{"formula": "Rb2TiTeO6", "sg": "Fm-3m", "xc": "r²SCAN+rVV10", "bulk modulus K [GPa]": 170}
{"formula": "Zr5Si3B", "sg": "No. 193", "case": "(11-22) surface", "xc": "r²SCAN", "γ_surf [J m-2]": 1.97}